| crystal | symmetry | case | theory | remark | energy of defect formation with the Fermi level at the gap centre [eV] |
|---|---|---|---|---|---|
| olivine-type Mg₂GeS₄ | - | Fe_Mg center, Wyck. 4a, frac. coords. 0 0 0, most defect-favoring growth limit | r2SCAN with HSE06 band edges | - | 0.22 |
| cubic antiperovskite Ca₃GeO | - | O_Ge center, optimal growth conditions for forming the defect | r2SCAN with HSE06 band edges | further charges may be stable | 3.03 |
| ZnBeTe₂ | Pmn2₁, no. 31 | Hᵢ center, optimal growth conditions for forming the defect | r2SCAN+rVV10 with HSE06 band edges | - | 1.15 |
| half-Heusler titanium cobalt antimonide | F4̄3m, no. 216 | Te_Sb center, optimal growth conditions for forming the defect | r2SCAN with HSE06 band edges | further charges may be stable | -0.31 |